Simulation summary

Pr2NBrCl2 in Ibam
functional: r2SCAN+rVV10
ρ: 4.91 g cm⁻³
decomposition energy ΔEd (compound minus competing phases): 28 meV per atom